DFT results

FeCrGeSe4 in P4122 by r²SCAN -> electric field gradient (EFG) Vzz at iron nuclei 14.1 ×10²¹ V/m², quadrupole asymmetry parameter for iron 0.28, electric field gradient (EFG) Vzz at chromium nuclei -0.50 ×10²¹ V/m², quadrupole asymmetry parameter for chromium 0.82, magnitude of the Cr quadrupole coupling constant 1.81 MHz, frequency of the uppermost Cr NQR line 0.999 MHz
Sr2Cu2Sn in C2/c by r²SCAN -> electric field gradient (EFG) Vzz at strontium nuclei 3.95 ×10²¹ V/m², quadrupole asymmetry parameter for strontium 0.49, magnitude of the Sr quadrupole coupling constant 29.1 MHz, frequency of the uppermost Sr NQR line 4.76 MHz, electric field gradient (EFG) Vzz at copper nuclei 8.27 ×10²¹ V/m², quadrupole asymmetry parameter for copper 0.13